Compound	System	Theory	Remark	Result
In solute atom in the Σ9 (114)/[1-10] symmetric tilt GB of face-centred cubic Cu	areal solute density 1/1.08 nm⁻²	r²SCAN	only its sign was checked against measurements	change in Griffith work of interfacial separation per solute atom (Rice-Wang, negative if embrittling), solute at the energetically preferred site on either fracture surface -0.73 eV; solute-induced change in work of separation, with the solute at its most stable site on either fracture surface -0.11 J/m²
P replacing Al at the θ-CuAl2(001)/WC-type TaN(0001) coincidence interface (Al-terminated CuAl2, Ta-terminated TaN)	1.08 nm² of interface per solute atom, surface cell ratio 3:15, relative rotation 15°, residual TaN strain 0.1% / -3.7%	r²SCAN	this method missed its lab check; an idealized interface, with no sites tried inside the TaN; may depend strongly on the coverage; the host has moments that may be an artifact; the conductor would break within itself first; the fracture surfaces are metastable	Rice-Wang change in cleavage work per impurity atom (negative when embrittling), impurity left on the TaN side of the cleaved interface -2.11 eV; ΔW_sep (solute on the TaN fracture surface) -0.31 J/m²
Zn segregated to the coincidence interface between Ru(0001) and N-terminated wurtzite AlN(000-1)	0.76 nm² of interface per solute atom, surface cell ratio 4:3, relative rotation 30°, residual AlN strain 0.5% / 0.5%	RPBE	the same calculation in r2SCAN missed its lab check; an idealized interface, with no sites tried inside the AlN; includes a transfer of charge that parted faces wouldn't have	Rice-Wang change in cleavage work per impurity atom (negative when embrittling), impurity left on the AlN side of the cleaved interface -1.71 eV
substitutional Zn on the Al site at the Σ3 (111)[1-10] symmetric tilt grain boundary of CsCl-type RhAl	areal solute density 1/0.61 nm⁻²	PBEsol	not checked against measurements; the fracture surfaces are metastable	change in Griffith work of interfacial separation per solute atom (Rice-Wang, negative if embrittling), solute at the energetically preferred site on either fracture surface 0.13 eV
Ta at the Rh(111)/β-Si3N4(0001) coincidence interface	1.56 nm² of interface per solute atom, surface cell ratio 25:3, relative rotation 30°, residual Si3N4 strain 2% / 2%	r²SCAN	this method missed its lab check; an idealized interface, with no sites tried inside the Si3N4; the host has moments that may be an artifact; the fracture surfaces are metastable; includes a transfer of charge that parted faces wouldn't have	Rice-Wang change in cleavage work per impurity atom (negative when embrittling), impurity left on the Si3N4 side of the cleaved interface 2.89 eV; ΔW_sep (solute on the Si3N4 fracture surface) 0.30 J/m²
F at the coincidence interface of Rh(111) with O-terminated α-quartz SiO2(0001)	one solute atom per 0.81 nm², matched at 13:4 surface cells, rotated by 13.9°, SiO2 strained by -1.5% and -1.5%	RPBE	the same calculation in r2SCAN missed its lab check; an idealized interface, with no sites tried inside the SiO2; a lower, rearranged form isn't counted; the fracture surfaces are metastable; the bare oxygen-rich face may have a lower form	solute-induced change in the work of separation per solute atom in the Rice-Wang model, solute on the Rh side after fracture (negative = embrittling) -1.40 eV
Ir at the bcc Mo Σ9 (114)[1-10] symmetric tilt GB	areal solute density 1/0.84 nm⁻²	r²SCAN	only its sign was checked against measurements	change in Griffith work of interfacial separation per solute atom (Rice-Wang, negative if embrittling), solute at the energetically preferred site on either fracture surface 0.27 eV; solute-induced change in work of separation, with the solute at its most stable site on either fracture surface 0.05 J/m²
B at the bcc W Σ9 (221)[1-10] symmetric tilt GB	areal solute density 1/0.90 nm⁻²	RPBE	only its sign in r2SCAN was checked against measurements	Rice-Wang change in work of separation per solute atom, solute left in its as-cleaved position (negative if embrittling) 1.94 eV